Task: estimate the r2SCAN result for La₃Pd₄Si₄ (Immm, No. 71).
Answer: surface energy of the lowest termination of the easiest face 1.08 J/m²

Q: What does HSE06 give for ordered MgPbAs₁.₅P₀.₅ (C2, No. 5)?
A: The calculated band gap is 0.60 eV.

Q: What does r2SCAN give for BN₄Zr₅ (C2/m, No. 12)?
A: The energy of formation is -1.71 eV/atom.

Q: What does HSE06 give for CuIn2AsSe2 (I-4m2)?
A: The calculated band gap is 0.52 eV.